At the PBEsol level, Nb2BC [Cmcm] shows a phonon-limited resistivity along the most conductive direction at 300 K of 21.75 μΩ cm, a maximum-to-minimum directional resistivity ratio of 1.24, a phonon contribution to the electrical resistivity at 77 K (Ziman formula) of 2.41 μΩ cm, a phonon-limited TCR at 300 K of 0.427 % per K, a Drude relaxation time at 300 K of 9.1 fs and a Drude plasma frequency ωp from PBEsol of 4.74 eV.
At the PBEsol level, SnAsTe3 [R3m] shows a phonon-limited resistivity along the most conductive direction at 300 K of 39.45 μΩ cm, a maximum-to-minimum directional resistivity ratio of 1.07, a phonon contribution to the electrical resistivity at 77 K (Ziman formula) of 8.97 μΩ cm, a phonon-limited TCR at 300 K of 0.342 % per K, a Drude relaxation time at 300 K of 5.5 fs and a Drude plasma frequency ωp from PBEsol of 4.64 eV.
At the r2SCAN level, AlB2-type scandium diboride (spin-orbit: if heavy) shows a phonon-limited resistivity along the most conductive direction at 300 K of 8.37 μΩ cm, a maximum-to-minimum directional resistivity ratio of 1.11, a Ziman resistivity ρe-ph at T = 77 K (r²SCAN plus SOC correction, if any) of 0.22 μΩ cm, a d ln ρe-ph/dT at T = 300 K (r2SCAN, SOC-corrected where applicable) of 0.556 % per K, a Drude relaxation time at 300 K (r2SCAN, with any spin-orbit correction) of 18.2 fs and a r2SCAN plasma energy including any spin-orbit correction of 5.57 eV.
According to PBEsol, CrB-type niobium monoboride [Cmcm, no. 63] has a phonon-limited resistivity along the most conductive direction at 300 K of 7.70 μΩ cm, a maximum-to-minimum directional resistivity ratio of 1.51, a phonon contribution to the electrical resistivity at 77 K (Ziman formula) of 0.56 μΩ cm, a phonon-limited TCR at 300 K of 0.458 % per K, a Drude relaxation time at 300 K of 23.1 fs and a Drude plasma frequency ωp from PBEsol of 4.89 eV.
According to r2SCAN, Pd5BiSe2 [I4/mmm, no. 139] has a phonon-limited resistivity along the most conductive direction at 300 K of 29.34 μΩ cm.
At the r2SCAN level, CaMgPd [Pnma, no. 62] shows a phonon-limited resistivity along the most conductive direction at 300 K of 8.49 μΩ cm.
According to r2SCAN, Ba2Nb5O9 [P4/mmm, no. 123] (spin-orbit: if heavy) has a phonon-limited resistivity along the most conductive direction at 300 K of 17.16 μΩ cm, a maximum-to-minimum directional resistivity ratio of 6.37, a Ziman resistivity ρe-ph at T = 77 K (r²SCAN plus SOC correction, if any) of 1.65 μΩ cm, a d ln ρe-ph/dT at T = 300 K (r2SCAN, SOC-corrected where applicable) of 0.451 % per K, a Drude relaxation time at 300 K (r2SCAN, with any spin-orbit correction) of 21.7 fs and a r2SCAN plasma energy including any spin-orbit correction of 3.08 eV.
According to r2SCAN, Y4N3 [R-3m] has a phonon-limited resistivity along the most conductive direction at 300 K of 21.44 μΩ cm.
According to PBEsol, NbMo3 [Fm-3m, no. 225] has a phonon-limited resistivity along the most conductive direction at 300 K of 5.60 μΩ cm, a maximum-to-minimum directional resistivity ratio of 1.00, a phonon contribution to the electrical resistivity at 77 K (Ziman formula) of 0.57 μΩ cm, a phonon-limited TCR at 300 K of 0.385 % per K, a Drude relaxation time at 300 K of 14.6 fs and a Drude plasma frequency ωp from PBEsol of 7.74 eV.
At the PBEsol level, Sc5Pd4Si6 [Immm, no. 71] shows a phonon-limited resistivity along the most conductive direction at 300 K of 29.42 μΩ cm, a maximum-to-minimum directional resistivity ratio of 3.65, a phonon contribution to the electrical resistivity at 77 K (Ziman formula) of 5.66 μΩ cm, a phonon-limited TCR at 300 K of 0.392 % per K, a Drude relaxation time at 300 K of 20.2 fs and a Drude plasma frequency ωp from PBEsol of 2.18 eV.
At the r2SCAN level, CaZn2 [Imma, no. 74] shows a phonon-limited resistivity along the most conductive direction at 300 K of 18.12 μΩ cm.
According to PBEsol, La3Pt4 [R-3] has a phonon-limited resistivity along the most conductive direction at 300 K of 45.17 μΩ cm, a maximum-to-minimum directional resistivity ratio of 2.23, a phonon contribution to the electrical resistivity at 77 K (Ziman formula) of 15.76 μΩ cm, a phonon-limited TCR at 300 K of 0.341 % per K, a Drude relaxation time at 300 K of 10.4 fs and a Drude plasma frequency ωp from PBEsol of 2.57 eV.
At the r2SCAN level, LaTh3Sb4 [Cmmm, no. 65] shows a phonon-limited resistivity along the most conductive direction at 300 K of 22.10 μΩ cm.
According to r2SCAN, ThSbTe [P4/nmm, no. 129] has a phonon-limited resistivity along the most conductive direction at 300 K of 19.87 μΩ cm.
At the r2SCAN level, MAX-phase niobium gallium carbide shows a phonon-limited resistivity along the most conductive direction at 300 K of 18.62 μΩ cm.
According to PBEsol, YTh3 [Pm-3m] has a phonon-limited resistivity along the most conductive direction at 300 K of 32.80 μΩ cm, a maximum-to-minimum directional resistivity ratio of 1.00, a phonon contribution to the electrical resistivity at 77 K (Ziman formula) of 7.18 μΩ cm, a phonon-limited TCR at 300 K of 0.341 % per K, a Drude relaxation time at 300 K of 5.7 fs and a Drude plasma frequency ωp from PBEsol of 5.12 eV.
At the r2SCAN level, ErNi2Ge2 [I4/mmm, no. 139] shows a phonon-limited resistivity along the most conductive direction at 300 K of 15.48 μΩ cm.
According to r2SCAN, Y4InSe3 [I4/mmm, no. 139] has a phonon-limited resistivity along the most conductive direction at 300 K of 29.67 μΩ cm.
According to PBEsol, Y3As2Se [Immm] has a phonon-limited resistivity along the most conductive direction at 300 K of 15.79 μΩ cm, a maximum-to-minimum directional resistivity ratio of 1.08, a phonon contribution to the electrical resistivity at 77 K (Ziman formula) of 2.32 μΩ cm, a phonon-limited TCR at 300 K of 0.366 % per K, a Drude relaxation time at 300 K of 16.0 fs and a Drude plasma frequency ωp from PBEsol of 4.31 eV.
According to PBEsol, Nb3B3C [Cmcm, no. 63] has a phonon-limited resistivity along the most conductive direction at 300 K of 19.29 μΩ cm, a maximum-to-minimum directional resistivity ratio of 2.33, a phonon contribution to the electrical resistivity at 77 K (Ziman formula) of 2.45 μΩ cm, a phonon-limited TCR at 300 K of 0.429 % per K, a Drude relaxation time at 300 K of 12.2 fs and a Drude plasma frequency ωp from PBEsol of 4.06 eV.
At the r2SCAN level, Pr2GeAs [Cmcm] shows a phonon-limited resistivity along the most conductive direction at 300 K of 49.17 μΩ cm.
At the PBEsol level, CaCu5 [P6/mmm, no. 191] shows a phonon-limited resistivity along the most conductive direction at 300 K of 3.84 μΩ cm, a maximum-to-minimum directional resistivity ratio of 1.71, a phonon contribution to the electrical resistivity at 77 K (Ziman formula) of 0.86 μΩ cm, a phonon-limited TCR at 300 K of 0.360 % per K, a Drude relaxation time at 300 K of 21.5 fs and a Drude plasma frequency ωp from PBEsol of 6.54 eV.
At the PBEsol level, TaRhGa [P-62m, no. 189] shows a phonon-limited resistivity along the most conductive direction at 300 K of 49.26 μΩ cm, a maximum-to-minimum directional resistivity ratio of 2.36, a phonon contribution to the electrical resistivity at 77 K (Ziman formula) of 12.74 μΩ cm, a phonon-limited TCR at 300 K of 0.359 % per K, a Drude relaxation time at 300 K of 6.2 fs and a Drude plasma frequency ωp from PBEsol of 3.13 eV.
At the r2SCAN level, Ru7B3 [P63mc, no. 186] shows a phonon-limited resistivity along the most conductive direction at 300 K of 107.11 μΩ cm.
At the r2SCAN level, VRu4Ga3 [R-3m, no. 166] (spin-orbit: if heavy) shows a phonon-limited resistivity along the most conductive direction at 300 K of 18.32 μΩ cm, a maximum-to-minimum directional resistivity ratio of 1.56, a Ziman resistivity ρe-ph at T = 77 K (r²SCAN plus SOC correction, if any) of 2.97 μΩ cm, a d ln ρe-ph/dT at T = 300 K (r2SCAN, SOC-corrected where applicable) of 0.366 % per K, a Drude relaxation time at 300 K (r2SCAN, with any spin-orbit correction) of 14.0 fs and a r2SCAN plasma energy including any spin-orbit correction of 4.10 eV.
At the r2SCAN level, Ti2GaN [P63/mmc, no. 194] shows a phonon-limited resistivity along the most conductive direction at 300 K of 21.00 μΩ cm.
At the r2SCAN level, Zr2AgCd [P4mm] shows a phonon-limited resistivity along the most conductive direction at 300 K of 21.08 μΩ cm.
According to r2SCAN, Pd5Se2 [C2/c, no. 15] has a phonon-limited resistivity along the most conductive direction at 300 K of 92.53 μΩ cm.
According to PBEsol, Ti3SiO [Cmcm] has a phonon-limited resistivity along the most conductive direction at 300 K of 26.99 μΩ cm, a maximum-to-minimum directional resistivity ratio of 2.45, a phonon contribution to the electrical resistivity at 77 K (Ziman formula) of 2.85 μΩ cm, a phonon-limited TCR at 300 K of 0.423 % per K, a Drude relaxation time at 300 K of 14.2 fs and a Drude plasma frequency ωp from PBEsol of 3.12 eV.
According to PBEsol, ScSnO2 [R-3m, no. 166] has a phonon-limited resistivity along the most conductive direction at 300 K of 7.83 μΩ cm, a maximum-to-minimum directional resistivity ratio of 38.17, a phonon contribution to the electrical resistivity at 77 K (Ziman formula) of 2.22 μΩ cm, a phonon-limited TCR at 300 K of 0.359 % per K, a Drude relaxation time at 300 K of 12.7 fs and a Drude plasma frequency ωp from PBEsol of 5.76 eV.
According to PBEsol, Ti2InC MAX phase has a phonon-limited resistivity along the most conductive direction at 300 K of 8.35 μΩ cm, a maximum-to-minimum directional resistivity ratio of 4.71, a phonon contribution to the electrical resistivity at 77 K (Ziman formula) of 1.01 μΩ cm, a phonon-limited TCR at 300 K of 0.430 % per K, a Drude relaxation time at 300 K of 34.3 fs and a Drude plasma frequency ωp from PBEsol of 3.55 eV.
At the r2SCAN level, NbCoSi [Pnma, no. 62] shows a phonon-limited resistivity along the most conductive direction at 300 K of 36.02 μΩ cm.